r²SCAN+rVV10 gives orthorhombic CsPdH (space group Cmcm, no. 63) a hole mass (along c) of 0.57 m_e.
DFT-r2SCAN predicts that monoclinic CoMo2S4 (space group C2/c, no. 15) has a mean Bader basin volume (Co) of 10.3 Å³, a mean Bader basin volume (Mo) of 12.6 Å³ and a mean Bader basin volume (S) of 19.2 Å³.
DFT-r2SCAN gives tetragonal CaNi2Ga2 (space group I4/mmm, no. 139) an interband ε2 (3 eV) of 8.9 and an interband ε2 (5 eV) of 4.8.
DFT-r2SCAN predicts that triclinic CuTeF6 (space group P-1, no. 2) has a formation energy of -1.96 eV per atom.
DFT-HSE06 gives tetragonal LaAgSe2 (space group P-421m, no. 113) a calculated least direct gap of 1.91 eV and a calculated band gap with spin-orbit coupling of 1.91 eV.
r²SCAN+rVV10 predicts that KCuBr2 (space group Cmcm) has a mean electron effective mass of 0.33 electron masses.
DFT-r2SCAN gives Lu3Ru (space group Pnma) a resistivity times mean free path along worst axis of 54.3 ×10⁻¹⁶ Ω m².
r²SCAN+rVV10 gives triclinic Cs2Cu2Te3 (space group P-1, no. 2) a volume of 32.2 Å³ per atom.